DFT results

Within HSE06@PBE, neutral O_i in GaInAl2O6 (P-3m1, no. 164) (30-atom cell) is found to have a calculated largest gap near EF of 4.189 eV and a calculated HOMO-LUMO gap of 4.189 eV. Within PET-OMat-S+D3(BJ) (machine-learned potential), Sn substituting for Al (site 3 of 4) in Al4Se3S (P3m1) (1 in 16) is found to have a substitution energy E_sub of 0.99 eV.